ωB97M-V/C-PCM//B3LYP-D4 predicts that the cleavage of the Y–O bond by aqueous HF2⁻ in the YF2(H2O)-OY(OH)2(H2O) cluster model of Y2O3 (3 additional explicit water molecules, 1 M etchant, pathway in which the metal first binds the incoming group) (remark: this method missed its lab check; rough, as its top isn't a saddle; the metal has fewer neighbors than in many solids, so may react far more easily than its film; the metal may hold too few waters; ωB97M-V's barriers on metals are below measured ones; forms with a further bridge, which can be much lower, were left out) has a ΔG‡(25 °C, largest rise from reactants or any earlier minimum) of 59.1 kJ/mol and a log₁₀(k_TST/s⁻¹) per bond (25 °C, [etchant] = 1 M) of 2.4. PBE0-D3(BJ)/SMD//B3LYP-D4 predicts that the aqueous cleavage of the Si-O bond of Si(OSiH3)2(CH3)-OSiH3 (a cluster model of a low-k organosilicate) by water (helped by F⁻) (3 extra explicit H2O, [etchant] = 1 M, direct, adduct-free alternative to the lowest pathway found) (remark: this method missed its lab check) has a ΔG‡(25 °C, largest rise from reactants or any earlier minimum) of 117.1 kJ/mol. r2SCAN-D4/SMD//B3LYP-D4 predicts that HF-mediated Si–N bond cleavage in the Si(NH2)2F-NHSiH3 cluster model of SiN_x in water (6 extra explicit H2O, [etchant] = 1 M, associative alternative to the lowest pathway found) (remark: this method missed its lab check; ωB97M-V's Si-N barriers are far below those from measured etch rates) has a ΔG‡(25 °C, largest rise from reactants or any earlier minimum) of 54.6 kJ/mol. PBE0-D3(BJ)/SMD//B3LYP-D4 gives the aqueous cleavage of the Ge-Sn bond of GeH2(OH)-SnH3 (a cluster model of GeSn) by HF2⁻ (3 further explicit waters, etchant at 1 mol/L, direct path with no adduct) (remark: this method missed its lab check) a ΔG‡(25 °C, largest rise from reactants or any earlier minimum) of 108.6 kJ/mol and a log₁₀(k_TST/s⁻¹) per bond (25 °C, [etchant] = 1 M) of -6.2. r2SCAN-D4/SMD//B3LYP-D4 gives OH⁻-mediated Ge–Ge scission of GeH(SiH3)2-GeH3 (a cluster representing SiGe) in aqueous medium (direct mechanism with no adduct intermediate, 3 additional explicit waters, etchant concentration 1 mol/L) (remark: this method missed its lab check; ωB97M-V's barriers for Ge and SiGe are far above those from measured etch rates) a ΔG‡(25 °C, largest rise from reactants or any earlier minimum) of 101.5 kJ/mol and a log₁₀(k_TST/s⁻¹) per bond (25 °C, [etchant] = 1 M) of -5.0. ωB97M-V/SMD//B3LYP-D4 predicts that Ge–N bond scission in Ge(OH)3-NHGe(OH)3 (oxidized Ge nitride surface cluster) by aqueous H2O2 with retention of the O–O bond (associative attack at 1 molar etchant, with 3 more water molecules included explicitly) (remark: this method missed its lab check) has a ΔG‡(25 °C, largest rise from reactants or any earlier minimum) of 57.7 kJ/mol, a log₁₀(k_TST/s⁻¹) per bond (25 °C, [etchant] = 1 M) of 2.7 and an Eyring log(k2/M⁻¹ s⁻¹) per bond at 25 °C and infinite dilution of 2.7. PBE0-D3(BJ)/SMD//B3LYP-D4 predicts that the aqueous cleavage of the Si-C bond of Si(OH)3-CH2Cl (a cluster model of a low-k film, as made or after a plasma) by acid hydrolysis with H3O⁺ (direct mechanism with no adduct intermediate, 3 additional explicit waters, etchant concentration 1 mol/L) (remark: this method missed its lab check; probably too high, as the hydronium must stay beside the bond) has a ΔG‡(25 °C, largest rise from reactants or any earlier minimum) of 194.3 kJ/mol and a log₁₀(k_TST/s⁻¹) per bond (25 °C, [etchant] = 1 M) of -21.2. PBE0-D3(BJ)/SMD//B3LYP-D4 gives the breaking of the Ge-S bond in a cluster model of GeS2, GeH2(OH)-SGeH3, on reaction with HF in the aqueous phase (associative attack at 1 molar etchant, with 3 more water molecules included explicitly) (remark: this method missed its lab check) a ΔG‡(25 °C, largest rise from reactants or any earlier minimum) of 67.1 kJ/mol and a log₁₀(k_TST/s⁻¹) per bond (25 °C, [etchant] = 1 M) of 1.0.